Simulation summary

PET-OMat-S (machine-learned potential) run on Rh2Th [P63/mmc] (remark: without LO-TO splitting) finished: maximum zone-center phonon frequency (no LO-TO splitting) = 144 1/cm
PET-OMat-S (machine-learned potential) run on MnCoNi6 [P4/mmm] (remark: without LO-TO splitting) finished: maximum zone-center phonon frequency (no LO-TO splitting) = 285 1/cm
PET-MAD-S 1.6 (machine-learned potential) run on GaIn2P3 [I-4m2] (remark: without LO-TO splitting) finished: maximum zone-center phonon frequency (no LO-TO splitting) = 345 1/cm
PBEsol run on HgY [Pm-3m], (001) in-plane biaxial strain of -1% (remark: doubtful: differences from other cells or methods may come from unequal k-meshes, smearings or other settings; without LO-TO splitting) finished: maximum zone-center phonon frequency (no LO-TO splitting) = 104 1/cm